| compound | symmetry | case | functional | remark | result |
|---|---|---|---|---|---|
| bare InAs(110) | - | reaction Si2H6(g) → SiH3* + SiH3* (dissociative adsorption; SiH3 goes to the In atom and SiH3 to the As atom) at two bonded surface atoms (bare In and bare As), lateral cell area of 1.57 nm² | HSE06-D3(BJ)//r²SCAN+rVV10 | not checked against measurements | adsorption energy before reaction, E(adsorbed) − E(separated) -0.77 eV; reaction energy with the separated reactants as the zero of energy, to the product -1.19 eV |
| surface step Al(N(CH3)2)2(EtCp)(a) → Al(N(CH3)2)2(a) + EtCp(a) on Al/Ru-terminated RuAl (110) | - | - | harmonic transition-state theory on optB88-vdW//rev-vdW-DF2 | the same calculation in rev-vdW-DF2 missed its lab check on barriers; an adsorbate's ring lies on the surface, and has nearly left its metal | base-10 logarithm of the forward reaction rate constant in s⁻¹ at 200 °C 5.6; base-10 logarithm of the forward reaction rate constant in s⁻¹ at 300 °C 7.1; base-10 logarithm of the forward reaction rate constant in s⁻¹ at 400 °C 8.1 |
| dissociation of adsorbed HCOOH to adsorbed CHOH and O on Rh(111) with 1.3 preadsorbed acetylacetonate ligands per nm² | - | 1.57 nm² cell, acac: acetylacetonate | rev-vdW-DF2 | this method missed its lab check on clean surfaces' barriers; the barrier may be too high, as the path starts above the reactants' lowest state; the clean surface's value is doubtful; the clean surface's cell may differ in width | difference in gas-referenced transition-state energy between the covered and clean surfaces (covered − clean) -0.09 eV |
| aqueous oxidation of the Si-Sb bond of SiH2(OH)-SbH2 (a cluster model of antimony-doped silicon) by H2O2 with F⁻ | - | stepwise oxidation by 1 molar preassociated etchant with 3 added explicit waters | LC-ωPBE-D3(BJ)/SMD//B3LYP-D4 | this method missed its lab check; the change with temperature is unreliable | decadic logarithm of the Eyring–Polanyi rate per bond in s⁻¹ at 80 °C with the pre-formed etchant complex at 1 mol dm⁻³ -2.2 |
| F⁻ attack on a Si(OH)F2-OSiH3 cluster representing SiO2 with Si–O bond rupture in aqueous medium | - | 1 M etchant, 4 more waters treated explicitly, associative channel | DLPNO-CCSD(T)/CBS//B3LYP-D4 plus ωB97M-V/SMD solvation | this method missed its lab check; in ωB97M-V/SMD it lies below a neighboring minimum, so is no barrier from that side | Gibbs free energy of the fourth transition state (H transfer) relative to the separated reactants at 25 °C 55.5 kJ/mol |
| ordered Hf0.5Zr0.5O2 | #7 | S_O, polar orthorhombic phase, Hf and Zr in alternate (001) planes, charge -1, spin 1/2, on the O site with 1 Hf and 2 Zr at a mean 2.11 Å, about C1 symmetry, nucleus: Zr with 7 O at 2.01 to 2.34 Å, 3.83 Å from the atom with the most spin | r²SCAN on HSE06 geometries | not checked against measurements | ⁹¹Zr nuclear quadrupole coupling constant (NQCC) 31.8 MHz |
| w-aluminium nitride | - | O_N-Zn_Al complex, q = +1, S = 1/2, approximate Cs symmetry | HSE06 hybrid DFT | - | total net spin on aluminum atoms 0.00 electrons; total net spin on nitrogen atoms 0.95 electrons; total net spin on oxygen atoms 0.00 electrons; total net spin on zinc atoms 0.05 electrons |
| monoclinic hafnium(IV) oxide | #14 | In_Hf-Nb_Hf complex, lowest-energy configuration for each charge state | HSE06 hybrid DFT | not checked against measurements | formation energy change ΔE_form of the defect in charge state 0 for a -1.5% hydrostatic change in cell volume -13 meV; formation energy change ΔE_form of the defect in charge state 0 for a +1.5% hydrostatic change in cell volume 9 meV; change in defect formation energy at -2% biaxial strain in the (001) plane for charge state 0 -115 meV; change in defect formation energy at +2% biaxial strain in the (001) plane for charge state 0 58 meV; formation energy change ΔE_form of the defect in charge state 0 (uniaxial stress ∥ [100], -1% strain) -13 meV; formation energy change ΔE_form of the defect in charge state 0 (uniaxial stress ∥ [100], +1% strain) 11 meV |